Calculated properties

Within MACE-MPA-0 (machine-learned potential), Fe₄As₃PSe₄ (P-1) (P-1 order with 40% unlike pairs) is found to have an atomic volume of 15.4 Å³ per atom.

Within CHGNet 0.3.0 (machine-learned potential), a sheet of ZrSiTe (zirconium silicon telluride) (+3% uniaxial strain along a shortest lattice vector) is found to have a wavenumber of the lowest-lying optical phonon at the Brillouin zone centre (negative if imaginary) of -66.91 cm-1.

PtPdTe₃Se (P3m1) was studied in DFT (PBEsol), where its enthalpy of formation equals -0.38 eV/atom.

Within DFT (r2SCAN), Pt3Ag5 (Cmmm) (+4.5% shear strain between [100] and [010]) is found to have a density of states within about 0.2 eV of the Fermi energy of 0.417 states/eV per atom, a strain energy per atom of 5.795 meV per atom and a τ of 2.546 GPa.

cadmium germanium diphosphide chalcopyrite (+4.5% biaxial strain in the (001) plane) was studied in DFT (r2SCAN), where its theoretical smallest direct gap equals 0.884 eV. Measurements on unstrained CdGeP2 (I-42d) find a band gap of 1.8 eV (0 K).

MgCo₄Ga₃ (R-3m) was studied in PBEsol+DMFT, where its maximum dynamically screened moment of a d shell in the paramagnetic state equals 0.119 μ_B, its highest instantaneous on-site magnetic moment of the d electrons equals 1.370 μ_B and its quasiparticle mass renormalisation equals 1.462.

TiAl₃Cu₁₂ (Fmm2) (+0.5% uniaxial strain along [100]) was studied in EAM (force field) (remark: doubtful: it relaxed to a cell whose proportions differ from the given one's by over 8%), where its strain energy per atom equals 0.120 meV per atom and its σ (uniaxial, tension positive) equals 0.594 GPa.

Within DFT (r2SCAN), TaCo₂ (Fd-3m) (-1.5% uniaxial strain along [111]) is found to have a magnetic moment of 0.99 Bohr magnetons per atom.

Hf₄Fe₃Pt (P4/mmm) was studied in TASK, where its density of states within about 0.2 eV of the Fermi energy equals 0.356 states/eV per atom.

Within DFT (PBEsol), Ti₃Pd₂PtGe₂Si (Amm2) is found to have a reflectivity at 589 nm of 47.30 %, a n(589 nm) of 3.727, a k (589 nm) of 2.438, a n(193 nm) of 1.639 and a k (193 nm) of 2.132.

Ir8Te5S7 (P1) (+2.4% biaxial strain in the (001) plane, other dimensions held) was studied in PBE0-1/3 (remark: doubtful), where its theoretical bandgap equals 1.58 eV.

Within AM05, PdFe2Te4 (C2/m) (spins up-up-down-down) is found to have a maximum atom-resolved spin moment of 1.032 μ_B and an energy difference E − E(ferromagnetic start) of 25.21 meV per Fe atom.

Within DFT-LDA, CoAsS₃ (C2/m) is found to have a wavenumber of the lowest-lying optical phonon at the Brillouin zone centre (negative if imaginary) of 74.49 cm-1.

ZrTaNb₆ (Amm2) was studied in HSEsol, where its theoretical bandgap equals 0.00 eV.

Within r2SCAN+D3(BJ), C12H4N2Se2 (P-1) is found to have a theoretical smallest direct gap of 0.501 eV.

Ni₃PdRu₄Bi₈ (P-3m1) was studied in DFT (PBEsol), where its atomic volume equals 20.1 Å³ per atom.

Within B1WC, SnGe₄Si₇ (P3m1) (+3% biaxial strain in the (0001) plane, other dimensions held) is found to have a theoretical bandgap of 0.60 eV.

Within PBEsol+DMFT, La₄NbSe₂S (Fmmm) is found to have a maximum dynamically screened moment of a d shell in the paramagnetic state of 1.245 μ_B and a highest instantaneous on-site magnetic moment of the d electrons of 2.141 μ_B.

WZr₂Se₃Te₃ (Cm) (at 4 GPa) was studied in r2SCAN+rVV10, where its density of states within about 0.2 eV of the Fermi energy equals 0.435 states/eV per atom, its GH equals 33.84 GPa, its modulus of elasticity (Hill average) equals 85.39 GPa and its Voigt-Reuss-Hill Poisson ratio ν_VRH equals 0.262.

Within rVV10+U, YUO₄ (P4/mmm) (remark: doubtful) is found to have a density of states within about 0.2 eV of the Fermi energy of 0.125 states/eV per atom and a spin polarisation near the Fermi level of 100 %.

In₂Al₄As₅P (P3m1) was studied in DFT (PBEsol), where its effective mass of electrons equals 0.11 m_0.

Within DFT (r2SCAN), HfZr3P4 (P3m1) is found to have an atomic volume of 18.5 Å³ per atom.

CsVCl₆ (R-3m) was studied in evGW@r2SCAN, where its theoretical bandgap equals 4.27 eV.

RuCu₃Al₆ (P3m1) was studied in SevenNet-0 (machine-learned potential) (remark: without LO-TO splitting), where its ω_max(Γ) equals 358 cm-1.